OH-terminated amorphous InGaZnO4 (6.9 OH nm⁻²), surface Ga atom (bonded to 4 O, and to O of the adsorbate; 2.6 Å below the adsorbate-free surface's top heavy atom) beside intact adsorbed EtOH, areal coverage of 0.86 per square nanometer by r²SCAN on r²SCAN+rVV10 geometries (remark: one small patch, and a learned potential made the glass; the surface is metastable, as it has a lower form) → Bader charge of Ga (ground state) 1.95 e, Bader charge of Ga (with the core hole, counting its charge) 2.34 e
wurtzite GaN in P63mc, O on N's site next to a vacancy of N, charge 0 by r²SCAN → Bader charge of Ga (one atom 1.0 Å from the defect's centre) 0.92 e, Bader charge of Ga (one atom 1.9 Å from the defect's centre) 1.21 e, Bader charge of Ga (mean over 2 atoms 2.5 Å from the defect's centre) 1.65 e, Bader charge of N (one atom 2.7 Å from the defect's centre) -1.59 e, Bader charge of Ga (mean over 2 atoms 3.2 Å from the defect's centre) 1.09 e, Bader charge of Ga (one atom 3.4 Å from the defect's centre) 1.66 e
one gallium atom on a suspended hexagonal BN single layer with a four-atom nanopore centred on a missing N site, its three neighbours also missing, adatom at its binding site by r²SCAN+rVV10 → Bader charge of Ga 1.57 e, Hirshfeld moment of Ga 0.00 μB, net spin moment 1 μB, shortest Ga-N distance 1.81 Å
beta-Ga2O3 in C2/m, Ge–vacancy defect pair (Ge_Ga–V_O), charge +1, O position with CN 3 and d(O–Ga) = 1.84–1.94 Å, plus Ga position with CN 4 and d(Ga–O) = 1.84–1.87 Å by r²SCAN → Bader charge of Ga (one atom 2.0 Å from the defect's centre) 1.61 e, Bader charge of O (mean over 3 atoms 2.3 Å from the defect's centre) -1.29 e, Bader charge of Ga (one atom 2.7 Å from the defect's centre) 1.91 e, Bader charge of O (one atom 2.8 Å from the defect's centre) -1.31 e, Bader charge of O (one atom 2.9 Å from the defect's centre) -1.29 e, Bader charge of O (mean over 3 atoms 3.0 Å from the defect's centre) -1.29 e
cubic GaAs, As-site B (B_As), q = 0 by r²SCAN → Bader charge of Ga (mean over 3 atoms 2.1 Å from the defect's centre) 0.60 e, Bader charge of Ga (one atom 3.3 Å from the defect's centre) 0.62 e, Bader charge of As (mean over 3 atoms 3.6 Å from the defect's centre) -0.66 e, Bader charge of As (mean over 6 atoms 4.0 Å from the defect's centre) -0.67 e, Bader charge of Ga (mean over 2 atoms 4.3 Å from the defect's centre) 0.66 e, Bader charge of As (mean over 3 atoms 4.4 Å from the defect's centre) -0.66 e
InN in P63mc, Ga on In's site at the I2 stacking fault on (0001), charge 0 by r²SCAN → Bader charge of Ga (on the site nearest the fault plane) 1.63 e, distance from Ga to its nearest atom (on the site nearest the fault plane) 1.994 Å, Bader charge of Ga (far from the fault) 1.64 e, distance from Ga to its nearest atom (far from the fault) 1.991 Å, relaxation volume (far from the fault) -9.5 Å³
Mo(110), with half a layer of O in threefold hollows (2×1), Ga atom (in C2H6Ga; bonded to 2 C, and to 2 O of the surface) of reacted GaMe3 (split into C2H6Ga (on O) and CH3 (on Mo)), coverage 0.89 per nm² by r²SCAN on r²SCAN+rVV10 geometries (remark: other products may be lower) → Bader charge of Ga (ground state) 1.45 e, Bader charge of Ga (with the core hole, counting its charge) 1.74 e, adsorbate's gain of Bader electrons with the core hole (which overstates the charge transfer) 0.46
zinc-blende GaP in F-43m, As on Ga's site, charge 0, atom: Ga with 4 P at 2.36 Å, 3.9 Å from the defect by r²SCAN → Bader charge of Ga (ground state) 0.80 e, change in the Bader charge of Ga (from the perfect crystal) 0.00 e
single Ga atom on freestanding 1H-TaS2 monolayer with one S vacancy in the top S layer, adsorbed from below by rev-vdW-DF2 → Bader charge of Ga 0.64 e, Hirshfeld moment of Ga 0.00 μB, net spin moment 0 μB, shortest Ga-S distance 2.67 Å, shortest Ga-Ta distance 3.37 Å
additional Ga atom in carbon-doped oxide (SiCOH) with one methyl per Si atom, q = +1 e, averaged over the simulation cells by r²SCAN (remark: the glass is a bond-switching model) → Bader charge of Ga (at the start of migration) 0.82 e, net spin moment (at the start of migration) 0 μB, distance from Ga to its nearest atom (at the start of migration) 2.31 Å, strain energy of the glass (at the start of migration) 0.52 eV
one Ga atom on a free-standing trigonal-prismatic (1H) MoSe2 monolayer with two adjacent Se top-bottom pairs missing, adatom at its binding site by r²SCAN+rVV10 → Bader charge of Ga 0.34 e, Hirshfeld moment of Ga 0.06 μB, net spin moment 1 μB, shortest Ga-Mo distance 2.39 Å, shortest Ga-Se distance 2.49 Å
an extra Ga atom in organosilicate glass (SiCOH) with two methyl groups to three Si, charge 0, mean over cells' lowest sites by r²SCAN (remark: the glass is a bond-switching model) → Bader charge of Ga 0.11 e, net spin moment 1 μB
HfZrO4 in Pc, Ga on Hf's site next to a vacancy of O, polar orthorhombic phase, Hf and Zr in alternate (001) planes, charge +1, on the O site with 2 Hf at 2.04 to 2.14 Å and 1 Zr at 2.17 Å, atom: Ga with 6 O at 1.89 to 2.46 Å, part of the defect by r²SCAN → Bader charge of Ga (ground state) 1.96 e
an extra Ga atom in hydrogenated amorphous carbon (a-C:H) with 36% H, charge 0, mean over cells by r²SCAN (remark: the glass is a bond-switching model; charge or spin leaves the guest in some cells) → Bader charge of Ga (at the start of migration) 1.19 e, net spin moment (at the start of migration) 1 μB, distance from Ga to its nearest atom (at the start of migration) 1.73 Å, strain energy of the glass (at the start of migration) 4.04 eV
Ga_i in amorphous Al2O3, defect charge +2, energetically preferred site of each cell, arithmetic mean over cells by r²SCAN (remark: a learned potential made the glass) → Bader charge of Ga 1.37 e, net spin moment 1 μB
bare NiSi(010), in the setting Pnma, whose b is the shortest axis, Ga atom (in Cl2Ga; bonded to 2 Cl, and to 2 Si of the surface) of reacted GaCl3 (split into Cl2Ga (on Ni and Si) and Cl (on Si)), coverage 0.89 per nm² by r²SCAN on r²SCAN+rVV10 geometries (remark: the thin slab distorts; the surface is metastable, as it has a lower form; other products may be lower) → Bader charge of Ga (ground state) 0.90 e, Bader charge of Ga (with the core hole, counting its charge) 0.76 e, adsorbate's gain of Bader electrons with the core hole (which overstates the charge transfer) 1.08